* GaPtRh4 (space group Cmmm): DFT (r2SCAN) Im ε_inter at ħω = 3 eV 15, Im ε_inter at ħω = 5 eV 6.1
* MnSrGe2 (space group P2_1/m): DFT (r2SCAN) Mn NQCC (absolute value) 7.98 MHz, highest Mn NQR frequency 2.22 MHz
* La6Pd2Al (space group Immm): DFT (r2SCAN) Bader partial charge averaged over La sites 0.84 e, Bader partial charge averaged over Pd sites -1.70 e, Bader partial charge averaged over Al sites -1.62 e
* NpIn3Cl7 (space group Cm): r2SCAN+rVV10 hole eff. mass (3° from c) 0.70 m0, hole effective mass along the b axis 1.1 m0, effective hole mass along a direction tilted 3° from the normal to the b–c plane 2.7 m0
* Mo2Ti4Si3C3 (space group C2/c): DFT (r2SCAN) L* (CIELAB colour) 74, CIELAB a* 3, colour coordinate b* 1, chroma C* 3
* hexagonal GdSi2: DFT (r2SCAN) Gd 5d partial density of states at the Fermi level per eV per Gd atom 0.34, Gd 4f partial density of states at the Fermi level per eV per Gd atom 0.059, Si 3p partial density of states at the Fermi level per eV per Si atom 0.18
* TeS2 (space group R-3m): r2SCAN+rVV10 electron eff. mass (ab plane) 0.15 m0, conduction-band effective mass along c 0.65 m0
* K2GeSe2S (space group P-1): r2SCAN+rVV10 shifted to the HSE06 gap threshold energy for direct absorption of 1 per micrometer 3.33 eV, calculated offset of the absorption onset above the band gap 0.32 eV, threshold energy for direct absorption of 10 per micrometer 3.77 eV, coefficient of direct absorption for 589 nm light 0.00 per μm, ideal PCE at 0.5 μm absorber thickness (direct transitions only) 2.3 %
* SnV2Ti (space group Ama2): DFT (r2SCAN) normalized volume derivative of the magnetic moment, (V/M)(dM/dV) 2.56, bulk modulus B 115 GPa
* alpha-CuN2O6: DFT (r2SCAN) B0 17 GPa
* Ag2TeF6 (space group P4_2/mnm): DFT (r2SCAN) enthalpy of formation -1.7 eV per atom
* Mg2CaS3 (space group P-3m1): hybrid DFT (HSE06) calculated band-gap energy 3.9 eV
* Sn3Ni4La2Ge (space group P-4m2): DFT (r2SCAN) mass density 7.99 g/cm³
* C9H12O4 (space group P1): r2SCAN+rVV10 enthalpy of formation -0.4 eV per atom
* AgLi2F4 (space group C2/c): DFT (r2SCAN) volume per atom 11 Å3/atom
* WV2Se4S2 (space group P3m1): r2SCAN+rVV10 shifted to the HSE06 gap calculated offset of the absorption onset above the band gap 0.44 eV, threshold energy for direct absorption of 10 per micrometer 1.48 eV, coefficient of direct absorption for 589 nm light 22 per μm, ideal PCE at 0.5 μm absorber thickness (direct transitions only) 16.9 %
* C9H10AsNO4 (space group P-1): r2SCAN+rVV10 per-atom electron population of the occupied As(4p) states 1.5, centroid of the occupied As 4p PDOS (E_VBM = 0) -5.62 eV, per-atom electron population of the occupied O(2p) states 4.9, centroid of the occupied O 2p PDOS (E_VBM = 0) -3.44 eV, per-atom electron population of the occupied N(2p) states 3.7, centroid of the occupied N 2p PDOS (E_VBM = 0) -5.86 eV
* Sn2Ag2Mg2Ba (space group R-3m), 119Sn Mössbauer spectrum: DFT (r2SCAN) isomeric shift of Sn referred to CaSnO3 or SnO2 1.91 mm/s, electric quadrupole splitting at the tin nucleus 0.19 mm/s, principal component of the electric field gradient at the tin site -2.32 ×10²¹ V/m², EFG asymmetry (Sn) 0.00
* CrCoI6 (space group C2/c): r2SCAN+U+rVV10 electronic density of states N(EF) with SO coupling 0.77 per eV per atom
* NiPtGe2 (space group P21/m): DFT (r2SCAN) unscreened plasma frequency 4.57 eV, √⟨v_F²⟩ 5.61 ×10⁵ m/s, resistivity–mean free path product (ρλ) 14.4 ×10⁻¹⁶ Ω m², minimum unscreened plasma frequency 4.13 eV, ħω_p (max) 5.18 eV, resistivity × MFP along the best axis 11.8 ×10⁻¹⁶ Ω m²
* Pd2Ba3Ge4 (space group C2/m): DFT (r2SCAN) 11 component of the elastic stiffness tensor in Voigt notation 81.4 GPa, 12 component of the elastic stiffness tensor in Voigt notation 40.0 GPa, 13 component of the elastic stiffness tensor in Voigt notation 36.7 GPa, 22 component of the elastic stiffness tensor in Voigt notation 87.3 GPa, 23 component of the elastic stiffness tensor in Voigt notation 45.0 GPa, 33 component of the elastic stiffness tensor in Voigt notation 84.3 GPa
* Sc3P2 (space group Pnma): DFT (r2SCAN) Sc 3d partial density of states at the Fermi level per eV per Sc atom 0.74, P 3p partial density of states at the Fermi level per eV per P atom 0.052
* ZnCu3Pt2 (space group Cmmm): DFT (r2SCAN) enthalpy of formation -0.3 eV per atom
* AgSc2La (space group P4/mmm): DFT (r2SCAN) wavelength of the reflectance dip 650 nm, reflectance at the local minimum of the reflection spectrum 55 %